Simulation summary

1. intermetallic Be4CoAl (F-43m), V_Co⁰, 48-site supercell: r2SCAN+rVV10 calculated electronic gap between occupied and empty levels 0.000 eV
2. CuAlF6 (R-3): LDA+U (remark: doubtful) hole effective mass m_h* harmonically averaged over directions 6.006 m_e
3. Si11C (P-4m2), Ge_Si (site 4 of 6), on 1 of 44 sublattice sites: r2SCAN substitutional energy 0.09 eV
4. ordered Sr0.5Ca0.5O2(010) surface (C2/m), 7.1 Å thin film: HSE06 conduction band minimum below the vacuum level 0.77 eV
5. SrLa2P (R3m): PBEsol volume 37.5 Å³/atom
6. intermetallic LaScHfPt2 (F222): PET-OMat-S (machine-learned potential) bulk modulus B 103 GPa
7. Ag3Cu4 (R3): LDA near-Fermi-level density of states (DOS, window half-width ≈ 0.4 eV) 0.285 states/eV per atom
8. Mn2CaNP(100) surface (Cmcm), 3.6 Å thin film: HSE06 calculated band gap 0.00 eV
9. intermetallic Ti4FeZn (P4/mmm), V_Ti⁰ (13-fold site), 24-site supercell: PBEsol near-Fermi-level density of states (DOS, window half-width ≈ 0.4 eV) 1.045 states/eV per atom
10. Al6Rh6Si2Ge (R-3): HSE06 formation enthalpy -0.94 eV atom⁻¹
11. Ti2Co3Ge (titanium cobalt germanide) (P6_3/mmc), (10-10) surface, 12.5 Å thin film: HISS (remark: doubtful: the run may have ended in a false, metastable or unconverged electronic or spin state) vacuum work function 4.37 eV
12. Ca3ZnO (calcium zinc oxide) (R-3m), Cl_O, on 1 of 7 sublattice sites: PBEsol near-Fermi-level density of states (DOS, window half-width ≈ 0.4 eV) 0.638 states/eV per atom
13. MgVO2 (I41/amd), Zr substituting for V, 1 in 8: HSE06 calculated largest energy gap near the Fermi level 1.089 eV, calculated electronic gap between occupied and empty levels 1.089 eV, net spin magnetisation per cell 1 μ_B, largest atomic spin magnetic moment 2.381 μ_B
14. KLuO2 (potassium lutetium oxide) (R-3m), (11-20) surface, 5.0 Å thin film: r2SCAN+D3(BJ)-ATM IP 3.50 eV
15. ZnCuIrY3Mg3 (P3): AM05 near-Fermi-level density of states (DOS, window half-width ≈ 0.4 eV) 0.785 states/eV per atom
16. Ti2HfGeO8 (Immm), F_O (next to 1 Hf and 2 Ti), on 1 of 32 sublattice sites: HSE06 calculated largest energy gap near the Fermi level 2.557 eV, calculated electronic gap between occupied and empty levels 0.992 eV, net spin magnetisation per cell 1 μ_B, largest atomic spin magnetic moment 0.348 μ_B
17. Ti6NO (P-31c), (10-11) surface, 8.0 Å film: r2SCAN vacuum work function 3.22 eV
18. AgInSe2 (R-3m): r2SCAN unit-cell edge length a 3.963 Å, lattice parameter c 19.91 Å [experiment: a = 3.947, c = 19.884 Å (α-NaFeO2 type, 300 K, metastable high-pressure phase at 1 bar)]
19. zinc telluride (P6_422), Ga_Zn, on 1 of 12 sublattice sites: r2SCAN+rVV10 (remark: doubtful) net spin magnetisation per cell 0.333 μ_B, largest atomic spin magnetic moment 0.066 μ_B
20. intermetallic La5ZrZn6Sn6 (P31m), close dopant pair: MACE-MPA-0 (machine-learned potential) pair interaction energy E_int (negative values indicate attraction) -0.513 eV
21. Ca2CuS3 (calcium copper sulfide) (C2/m): MACE-MPA-0 (machine-learned potential) volume 21.2 Å³/atom
22. intermetallic RuNi4(010) surface (Immm), 5.3 Å thin film: PBEsol near-Fermi-level density of states (DOS, window half-width ≈ 0.2 eV) 1.752 states/eV per atom, spin polarization near the Fermi level -16.99 %, largest atomic spin magnetic moment 0.585 μ_B
23. Mg2Zn3Se4Te (R3m): PBEsol elastic tensor component C13 33.43 GPa, elastic tensor component C33 98.63 GPa, elastic tensor component C44 11.95 GPa, polycrystalline Poisson's ratio ν (Hill average) 0.346, polycrystalline longitudinal sound velocity 4.104 km s⁻¹, v_t (polycrystal) 1.994 km s⁻¹
24. intermetallic HfZr6In (P-6m2), Ta_Zr (site 1 of 2), 8.33% Ta doping: r2SCAN-L near-Fermi-level density of states (DOS, window half-width ≈ 0.4 eV) 1.005 states/eV per atom